Simulation summary

We ran r²SCAN on PtAg2 (space group Cmcm) and found that its e-ph coupling constant is 0.091 and its average distance an electron travels between collisions at room temperature is 45.35 nm.

When SrLaAgCu (space group F-43m) is calculated with r²SCAN, the e-ph coupling constant is 0.513 and the average distance an electron travels between collisions at room temperature is 4.548 nm.

We ran r²SCAN on ordered Mg0.5Zn0.5Pt3 (space group Fm-3m) and found that its e-ph coupling constant is 0.564 and its average distance an electron travels between collisions at room temperature is 5.078 nm.

When ZrSi2 (space group Cmmm) is calculated with GGA-PBEsol, the e-ph coupling constant is 0.311 and the average distance an electron travels between collisions at room temperature is 10.76 nm.

When TiCuZnAl (space group F-43m) (on the lattice of TiPdZnAl) is calculated with r²SCAN, the e-ph coupling constant is 0.325 and the average distance an electron travels between collisions at room temperature is 6.203 nm.

When IrO2 (space group P42/mnm) (+2% uniaxial strain along [110]) is calculated with r²SCAN, the e-ph coupling constant is 0.171 and the average distance an electron travels between collisions at room temperature is 14.45 nm.

When HfTaWMo (space group Cmm2) (cell parameters taken from TiTaWMo) is calculated with GGA-PBEsol, the e-ph coupling constant is 0.617 and the average distance an electron travels between collisions at room temperature is 6.231 nm.

We ran GGA-PBEsol on ZrMoW4 (space group F-43m) (remark: doubtful) and found that its e-ph coupling constant is 1.493 and its average distance an electron travels between collisions at room temperature is 1.323 nm.

When Y2Cu2Zn (space group Immm) (cell parameters taken from Y2Pt2Zn) is calculated with GGA-PBEsol, the e-ph coupling constant is 0.668 and the average distance an electron travels between collisions at room temperature is 3.242 nm.

We ran r²SCAN on MoRu3 (space group Pmm2) and found that its e-ph coupling constant is 0.745 and its average distance an electron travels between collisions at room temperature is 4.632 nm.

When La2AlSi (space group Amm2) is calculated with r²SCAN, the e-ph coupling constant is 0.559 and the average distance an electron travels between collisions at room temperature is 2.667 nm.

When Hf2VCN2 (space group Cm) is calculated with GGA-PBEsol (remark: doubtful), the e-ph coupling constant is 1.163 and the average distance an electron travels between collisions at room temperature is 0.943 nm.

When Mg2AuAg (space group Fm-3m) is calculated with GGA-PBEsol, the e-ph coupling constant is 0.270 and the average distance an electron travels between collisions at room temperature is 21.81 nm.

When Li2PtIn (space group F-43m) is calculated with GGA-PBEsol, the e-ph coupling constant is 0.393 and the average distance an electron travels between collisions at room temperature is 11.21 nm.

We ran r²SCAN on RuNiGaAl (space group Pmmm) and found that its e-ph coupling constant is 0.111 and its average distance an electron travels between collisions at room temperature is 32.92 nm.

We ran r²SCAN on NbRuIrCu (space group Pmmm) and found that its e-ph coupling constant is 0.430 and its average distance an electron travels between collisions at room temperature is 4.547 nm.

When IrPtSi2 (space group Pmc21) is calculated with r²SCAN, the e-ph coupling constant is 0.297 and the average distance an electron travels between collisions at room temperature is 11.26 nm.

When CaAl3Ge (space group Cm) (cell parameters taken from CaGa3Ge) is calculated with GGA-PBEsol, the e-ph coupling constant is 0.433 and the average distance an electron travels between collisions at room temperature is 7.925 nm.

We ran r²SCAN on Pt3In4 (space group Cmmm) and found that its e-ph coupling constant is 0.339 and its average distance an electron travels between collisions at room temperature is 12.70 nm.

We ran r²SCAN on La2AuGe (space group Amm2) and found that its e-ph coupling constant is 0.587 and its average distance an electron travels between collisions at room temperature is 3.097 nm.

We ran GGA-PBEsol on ZrTaV4 (space group F-43m) (remark: doubtful) and found that its e-ph coupling constant is 1.374 and its average distance an electron travels between collisions at room temperature is 0.892 nm.

When AuLi (space group P213) is calculated with r²SCAN, the e-ph coupling constant is 0.390 and the average distance an electron travels between collisions at room temperature is 9.112 nm.

When BaZn (space group Pm-3m) is calculated with r²SCAN, the e-ph coupling constant is 0.554 and the average distance an electron travels between collisions at room temperature is 5.426 nm.

When NiAlGe (space group F-43m) is calculated with GGA-PBEsol, the e-ph coupling constant is 0.352 and the average distance an electron travels between collisions at room temperature is 13.22 nm.

We ran GGA-PBEsol on C15b MgSnCu4 and found that its e-ph coupling constant is 0.143 and its average distance an electron travels between collisions at room temperature is 25.10 nm.

When TaRuCoZn (space group F-43m) is calculated with GGA-PBEsol (remark: doubtful), the e-ph coupling constant is 0.050 and the average distance an electron travels between collisions at room temperature is 38.27 nm.

When Ag2Au (space group Immm) is calculated with GGA-PBEsol, the e-ph coupling constant is 0.132 and the average distance an electron travels between collisions at room temperature is 44.79 nm.

When TaMo7 (space group Im-3m) is calculated with r²SCAN, the e-ph coupling constant is 0.309 and the average distance an electron travels between collisions at room temperature is 16.87 nm.

When TiHfNbIr (space group F-43m) is calculated with r²SCAN, the e-ph coupling constant is 0.584 and the average distance an electron travels between collisions at room temperature is 3.830 nm.

We ran r²SCAN on PdGaAl (space group F-43m) (remark: doubtful: two programs disagree under PBEsol) and found that its e-ph coupling constant is 0.552.

We ran GGA-PBEsol on MgRhZn (space group Imma) (on the lattice of MgAgZn) and found that its e-ph coupling constant is 0.410 and its average distance an electron travels between collisions at room temperature is 5.730 nm.

We ran r²SCAN on ZrVB4 (space group Immm) and found that its e-ph coupling constant is 0.352 and its average distance an electron travels between collisions at room temperature is 7.812 nm.